Simulation summary

osmium tetraphosphide (OsP$_4$) [C222$_1$] by WC -> electron effective mass m* 0.33 m_e
C$_9$H$_5$N [P-1] by HSE06+D3(BJ) (remark: doubtful) -> electron effective mass m* 1.95 m_e
C$_{13}$H$_{10}$N$_4$S$_5$ [C2] by HLE16 (remark: doubtful) -> electron effective mass m* 2.75 m_e
ordered SnSe$_{0.5}$Te$_{0.5}$ [Cm], +1% uniaxial deformation along [100] by MS0 (remark: doubtful: the gap is so narrow that the bands may be inverted) -> electron effective mass m* 0.18 m_e
HP1-silicon(IV) sulfide [P2$_1$/c], applied [010]–[100] shear of +1.2% by N12-SX -> electron effective mass m* 0.64 m_e
STe$_2$Zn$_3$ [P3m1], +1% uniaxial deformation along [1-100] by AK13 -> electron effective mass m* 0.28 m_e
anatase titanium(IV) oxide [I4$_1$/amd], applied [001]–[110] shear of +0.75% by HSE06 hybrid DFT -> electron effective mass m* 0.61 m_e [observed: unstrained TiO2 (anatase, I41/amd): electron mass = 1 m_e (smallest effective mass, slightly oxygen-deficient)]
Mg$_2$PbTe$_4$Zn [Pmm2] by DFT (PBEsol) -> electron effective mass m* 0.49 m_e
ordered Cd$_{0.6}$Zn$_{0.4}$S$_{0.2}$Te$_{0.8}$ [Cm], at 3 GPa by DFT-LDA -> electron effective mass m* 0.07 m_e
Al$_2$MgO$_6$Pb [R3] by mBJ -> electron effective mass m* 0.47 m_e
ordered Ba$_{1.5}$Ca$_{0.5}$SnO$_4$ [P-3m1] by r2SCAN meta-GGA -> electron effective mass m* 0.43 m_e
carbon bisulfide (CS$_2$) [Pbcn] by optB88-vdW (remark: doubtful) -> electron effective mass m* 1.35 m_e
C$_{10}$H$_{22}$MnN$_4$O$_{16}$P$_4$ [P-1], at 5 GPa by SOGGA (remark: doubtful) -> electron effective mass m* 4.89 m_e
ordered ZrPtS$_3$Te$_{0.5}$Se$_{0.5}$ [P1] by HSE06+D3(BJ) (remark: doubtful) -> electron effective mass m* 0.36 m_e
AlN$_4$Sc$_2$Y [Cmm2] by HLE17 -> electron effective mass m* 0.36 m_e
AsO$_8$Sc$_2$V [I-4] by HSE06 hybrid DFT -> electron effective mass m* 3.18 m_e
BaLi4As2 [R-3m] by DFT-LDA -> electron effective mass m* 0.39 m_e
In2Ga5P7 [R3m] by DFT (PBEsol) -> electron effective mass m* 0.16 m_e
MoNb$_2$O$_8$ [Cmm2], +1% (001) biaxial strain by r2SCAN meta-GGA -> electron effective mass m* 2.48 m_e
Cl$_2$IKLi$_2$ [I-42m] by DFT (PBEsol) -> electron effective mass m* 0.41 m_e
NaScAsH [P63mc] by EV93 (remark: doubtful) -> electron effective mass m* 1.24 m_e
ordered MgSn$_{0.75}$Ge$_{0.25}$As$_2$ [P1], +2% uniaxial deformation along [001] by DFT-LDA -> electron effective mass m* 0.05 m_e
ordered MgS$_{0.25}$Se$_{0.75}$ [Amm2] by r2SCAN meta-GGA -> electron effective mass m* 0.24 m_e
La$_4$O$_{10}$PbSn [P2/m], +1.5% uniaxial deformation along [010] by r2SCAN+rVV10 -> electron effective mass m* 0.45 m_e
ordered CuGa$_{0.5}$Al$_{0.5}$O$_2$ [P-3m1] by LDA+U -> electron effective mass m* 0.50 m_e
LuO$_7$Si$_2$Y [C2] by mBJ -> electron effective mass m* 1.97 m_e
C10H14N4O3 [P-1], at 2 GPa by DFT-LDA -> electron effective mass m* 1.36 m_e
LiZn2AlSe4 [I-4], on the lattice of LiCd2AlSe4 by HSE06 hybrid DFT -> electron effective mass m* 0.18 m_e
Au$_2$GeSe$_3$ [Cmc2$_1$], under biaxial strain of +1.5% in the (100) plane, other dimensions fixed by rev-vdW-DF2 -> electron effective mass m* 0.34 m_e
rock-salt CaO [Fm-3m], -3.6% biaxial strain in the (110) plane by r2SCAN meta-GGA -> electron effective mass m* 0.55 m_e [observed: unstrained CaO (phase not stated): electron mass = 0.68 m_e (700 to 800 K, polaron, Hall mobility)]
BIn$_2$N$_6$Sc$_3$ [Pm] by DFT (PBEsol) (remark: doubtful) -> electron effective mass m* 0.65 m_e
Ca2CdTe3 [Immm] by DFT-LDA -> electron effective mass m* 0.62 m_e